Calculated properties

Formula; Symmetry; Functional; E_f [eV per atom]
Y11Mg9Cu4; Cmmm; r2SCAN meta-GGA; -0.16